- a-InGaZnO4 (cooling rate 270 K/ps), O atom (bonded to 1 In, 1 Ga and 1 Zn; 2.75 Å from the defect) at an O vacancy holding one H (charge -1; as H on metal; the missing O was bonded to 1 In, 1 Ga and 2 Zn; nearest metals Zn at 1.7 Å, Zn at 1.8 Å, Ga at 1.8 Å, In at 2.6 Å and Zn at 3.3 Å): r2SCAN (remark: not checked against measurements; a learned potential made the glass; it may ionize in a larger cell; metals trap two of the electrons, and in HSE06 such forms are almost never as stable as charge +1; without the cell's charged background, about 0.2 eV higher per unit of positive charge; with the core hole its sign may differ) initial-state O 1s core-level binding energy shift relative to the O average in the defect-free film 0.08 eV, initial-state oxygen 1s core-electron binding energy minus that of the same atom without the defect -0.15 eV
- amorphous In-Ga-Zn oxide (In:Ga:Zn = 1:3:2), O atom (bonded to 1 Ga and 2 Zn; 3.28 Å from the defect) at an O vacancy holding one H (charge +1; as H on metal; the missing O was bonded to 1 In, 1 Ga and 1 Zn; nearest metals Zn at 1.7 Å, Ga at 2.0 Å, In at 2.6 Å, Ga at 3.1 Å and Ga at 3.2 Å): r2SCAN (remark: not checked against measurements; a learned potential made the glass; without the cell's charged background, about 0.2 eV higher per unit of positive charge; with the core hole its sign may differ) initial-state O 1s core-level binding energy shift relative to the O average in the defect-free film -0.15 eV, initial-state oxygen 1s core-electron binding energy minus that of the same atom without the defect 0.04 eV
- In2O3 with an amorphous structure, O atom (bonded to 4 In; to 3 In without the defect; 3.24 Å from the defect) at interstitial H (charge -1; as H on metal; nearest metals In at 1.9 Å, In at 1.9 Å, In at 2.7 Å, In at 2.7 Å and In at 3.4 Å): r2SCAN (remark: not checked against measurements; a learned potential made the glass; usually not the lowest form at this charge; includes a lasting rearrangement of the glass; without the cell's charged background, about 0.2 eV higher per unit of positive charge; with the core hole its sign may differ) initial-state O 1s core-level binding energy shift relative to the O average in the defect-free film -0.07 eV, initial-state oxygen 1s core-electron binding energy minus that of the same atom without the defect 0.16 eV
- amorphous multicomponent oxide with In, Ga and Zn cations in a mole ratio of 5:1:3, O atom (bonded to 4 In; 3.83 Å from the defect) at interstitial H (charge -1; as a hydroxyl; nearest metals Zn at 2.3 Å, Zn at 2.6 Å, Zn at 2.6 Å, In at 2.7 Å and Ga at 3.0 Å): r2SCAN (remark: not checked against measurements; a learned potential made the glass; it may ionize in a larger cell; metals trap two of the electrons, and in HSE06 such forms are almost never as stable as charge +1; without the cell's charged background, about 0.2 eV higher per unit of positive charge; with the core hole its sign may differ) initial-state O 1s core-level binding energy shift relative to the O average in the defect-free film 0.45 eV, initial-state oxygen 1s core-electron binding energy minus that of the same atom without the defect 0.04 eV
- amorphous In-Ga-Zn oxide (In:Ga:Zn = 1:3:6), O atom (bonded to 1 Ga and 3 Zn; 3.16 Å from the defect) at an O vacancy holding one H (charge +1; as H on metal; the missing O was bonded to 1 Ga and 3 Zn; nearest metals Zn at 1.8 Å, Zn at 1.9 Å, Zn at 2.3 Å, Ga at 2.8 Å and Zn at 3.3 Å): r2SCAN (remark: not checked against measurements; a learned potential made the glass; without the cell's charged background, about 0.2 eV higher per unit of positive charge; with the core hole its sign may differ) initial-state O 1s core-level binding energy shift relative to the O average in the defect-free film 0.47 eV, initial-state oxygen 1s core-electron binding energy minus that of the same atom without the defect -0.08 eV
- a-In-Ga-O (cation ratio In:Ga = 1:1), O atom (bonded to 2 In and 1 Ga; 3.97 Å from the defect) at interstitial H (charge -1; as H on metal; nearest metals In at 1.9 Å, In at 2.3 Å, In at 2.7 Å, In at 3.2 Å and Ga at 3.4 Å): r2SCAN (remark: not checked against measurements; a learned potential made the glass; usually not the lowest form at this charge; without the cell's charged background, about 0.2 eV higher per unit of positive charge; with the core hole its sign may differ) initial-state O 1s core-level binding energy shift relative to the O average in the defect-free film -0.38 eV, initial-state oxygen 1s core-electron binding energy minus that of the same atom without the defect -0.30 eV
- amorphous multicomponent oxide with In, Ga and Zn cations in a mole ratio of 4:2:3, O atom (bonded to 1 In, 2 Ga and 1 Zn; 2.90 Å from the defect) at an O vacancy holding one H (charge -1; as H on metal; the missing O was bonded to 3 In; nearest metals In at 1.7 Å, In at 2.1 Å, In at 2.3 Å, Ga at 3.0 Å and Zn at 3.1 Å): r2SCAN (remark: not checked against measurements; a learned potential made the glass; it may ionize in a larger cell; metals trap two of the electrons, and in HSE06 such forms are almost never as stable as charge +1; without the cell's charged background, about 0.2 eV higher per unit of positive charge; with the core hole its sign may differ) initial-state O 1s core-level binding energy shift relative to the O average in the defect-free film 0.76 eV, initial-state oxygen 1s core-electron binding energy minus that of the same atom without the defect 0.06 eV
- amorphous multicomponent oxide with In, Ga and Zn cations in a mole ratio of 1:1:4, O atom (bonded to 1 In, 1 Ga and 2 Zn; 2.66 Å from the defect) at interstitial H (charge -1; as H on metal; nearest metals Zn at 1.7 Å, In at 2.0 Å, Zn at 2.4 Å, Zn at 3.1 Å and Ga at 3.3 Å): r2SCAN (remark: not checked against measurements; a learned potential made the glass; usually not the lowest form at this charge; without the cell's charged background, about 0.2 eV higher per unit of positive charge; with the core hole its sign may differ) initial-state O 1s core-level binding energy shift relative to the O average in the defect-free film -0.09 eV, initial-state oxygen 1s core-electron binding energy minus that of the same atom without the defect -0.25 eV
- amorphous multicomponent oxide with In, Ga and Zn cations in a mole ratio of 2:1:2, O atom (bonded to 2 In and 2 Zn; 3.56 Å from the defect) at interstitial H (charge -1; as a hydroxyl; nearest metals Zn at 2.6 Å, In at 2.7 Å, In at 2.7 Å, Zn at 2.9 Å and In at 2.9 Å): r2SCAN (remark: not checked against measurements; a learned potential made the glass; it may ionize in a larger cell; metals trap two of the electrons, and in HSE06 such forms are almost never as stable as charge +1; without the cell's charged background, about 0.2 eV higher per unit of positive charge; with the core hole its sign may differ) initial-state O 1s core-level binding energy shift relative to the O average in the defect-free film 0.30 eV, initial-state oxygen 1s core-electron binding energy minus that of the same atom without the defect 0.02 eV
- amorphous multicomponent oxide with In, Ga and Zn cations in a mole ratio of 2:1:1, O atom (bonded to 2 In and 1 Ga; 3.70 Å from the defect) at interstitial H (charge +1; as a hydroxyl; nearest metals Ga at 2.4 Å, In at 2.7 Å, In at 2.8 Å, Ga at 2.9 Å and Zn at 3.0 Å): r2SCAN (remark: not checked against measurements; a learned potential made the glass; without the cell's charged background, about 0.2 eV higher per unit of positive charge; with the core hole its sign may differ) initial-state O 1s core-level binding energy shift relative to the O average in the defect-free film -0.02 eV, initial-state oxygen 1s core-electron binding energy minus that of the same atom without the defect 0.01 eV
- amorphous In-Ga-Zn oxide (In:Ga:Zn = 3:1:1), O atom (bonded to 3 In; 3.39 Å from the defect) at an O vacancy (charge +2; the missing O was bonded to 3 In; nearest metals In at 2.1 Å, In at 2.2 Å, In at 2.3 Å, In at 3.2 Å and In at 3.3 Å): r2SCAN (remark: not checked against measurements; a learned potential made the glass; without the cell's charged background, about 0.2 eV higher per unit of positive charge; with the core hole its sign may differ) initial-state O 1s core-level binding energy shift relative to the O average in the defect-free film -0.05 eV, initial-state oxygen 1s core-electron binding energy minus that of the same atom without the defect 0.23 eV
- amorphous multicomponent oxide with In, Ga and Zn cations in a mole ratio of 3:1:2, O atom (bonded to 2 In, 1 Ga and 1 Zn; 2.67 Å from the defect) at interstitial H (charge -1; as H on metal; nearest metals Zn at 1.7 Å, Zn at 1.7 Å, In at 3.0 Å, In at 3.2 Å and Ga at 3.3 Å): r2SCAN (remark: not checked against measurements; a learned potential made the glass; the structure isn't a minimum in HSE06; usually not the lowest form at this charge; includes a lasting rearrangement of the glass; without the cell's charged background, about 0.2 eV higher per unit of positive charge; with the core hole its sign may differ) initial-state O 1s core-level binding energy shift relative to the O average in the defect-free film 0.19 eV, initial-state oxygen 1s core-electron binding energy minus that of the same atom without the defect -0.31 eV
- a-In-Zn-O (cation ratio In:Zn = 1:3), O atom (bonded to 2 In and 2 Zn; 2.24 Å from the defect) at an O vacancy (charge +2; the missing O was bonded to 1 In and 4 Zn; nearest metals Zn at 2.0 Å, Zn at 2.0 Å, In at 2.3 Å, Zn at 2.8 Å and Zn at 2.9 Å): r2SCAN (remark: not checked against measurements; a learned potential made the glass; without the cell's charged background, about 0.2 eV higher per unit of positive charge; with the core hole its sign may differ) initial-state O 1s core-level binding energy shift relative to the O average in the defect-free film 0.56 eV, initial-state oxygen 1s core-electron binding energy minus that of the same atom without the defect 0.23 eV
- amorphous multicomponent oxide with In, Ga and Zn cations in a mole ratio of 10:1:1, O atom (bonded to 4 In; 3.55 Å from the defect) at an O vacancy holding one H (charge -1; as H on metal; the missing O was bonded to 3 In; nearest metals Ga at 1.6 Å, In at 2.1 Å, In at 2.1 Å, In at 2.2 Å and In at 3.9 Å): r2SCAN (remark: not checked against measurements; a learned potential made the glass; it may ionize in a larger cell; metals trap two of the electrons, and in HSE06 such forms are almost never as stable as charge +1; without the cell's charged background, about 0.2 eV higher per unit of positive charge; with the core hole its sign may differ) initial-state O 1s core-level binding energy shift relative to the O average in the defect-free film 0.20 eV, initial-state oxygen 1s core-electron binding energy minus that of the same atom without the defect 0.03 eV
- amorphous multicomponent oxide with In, Ga and Zn cations in a mole ratio of 2:1:3, O atom (bonded to 2 In and 2 Zn; 3.46 Å from the defect) at interstitial H (charge +1; as a hydroxyl; nearest metals Zn at 2.4 Å, Zn at 2.4 Å, In at 2.7 Å, In at 2.8 Å and In at 2.8 Å): r2SCAN (remark: not checked against measurements; a learned potential made the glass; without the cell's charged background, about 0.2 eV higher per unit of positive charge; with the core hole its sign may differ) initial-state O 1s core-level binding energy shift relative to the O average in the defect-free film 0.07 eV, initial-state oxygen 1s core-electron binding energy minus that of the same atom without the defect 0.12 eV
- amorphous Ga-Zn oxide (Ga:Zn = 1:1), O atom (bonded to 1 Ga and 3 Zn; 3.23 Å from the defect) at an O vacancy holding one H (charge +1; as H on metal; the missing O was bonded to 2 Ga and 1 Zn; nearest metals Zn at 1.9 Å, Ga at 2.1 Å, Ga at 2.2 Å, Ga at 3.2 Å and Zn at 3.2 Å): r2SCAN (remark: not checked against measurements; a learned potential made the glass; without the cell's charged background, about 0.2 eV higher per unit of positive charge; with the core hole its sign may differ) initial-state O 1s core-level binding energy shift relative to the O average in the defect-free film 0.07 eV, initial-state oxygen 1s core-electron binding energy minus that of the same atom without the defect 0.01 eV
- amorphous multicomponent oxide with In, Ga and Zn cations in a mole ratio of 3:2:1, O atom (bonded to 1 In, 1 Ga and 1 Zn; 3.52 Å from the defect) at interstitial H (charge -1; as a hydroxyl; nearest metals Zn at 2.3 Å, In at 2.5 Å, Ga at 2.6 Å, In at 2.8 Å and In at 3.4 Å): r2SCAN (remark: not checked against measurements; a learned potential made the glass; it may ionize in a larger cell; metals trap two of the electrons, and in HSE06 such forms are almost never as stable as charge +1; without the cell's charged background, about 0.2 eV higher per unit of positive charge; with the core hole its sign may differ) initial-state O 1s core-level binding energy shift relative to the O average in the defect-free film -0.27 eV, initial-state oxygen 1s core-electron binding energy minus that of the same atom without the defect 0.14 eV
- amorphous multicomponent oxide with In, Ga and Zn cations in a mole ratio of 5:1:6, O atom (bonded to 2 In and 1 Zn; 2.63 Å from the defect) at interstitial H (charge +1; as a hydroxyl; nearest metals In at 2.6 Å, In at 2.6 Å, In at 2.7 Å, In at 2.8 Å and Zn at 3.5 Å): r2SCAN (remark: not checked against measurements; a learned potential made the glass; includes a lasting rearrangement of the glass; without the cell's charged background, about 0.2 eV higher per unit of positive charge; with the core hole its sign may differ) initial-state O 1s core-level binding energy shift relative to the O average in the defect-free film -0.28 eV, initial-state oxygen 1s core-electron binding energy minus that of the same atom without the defect 0.19 eV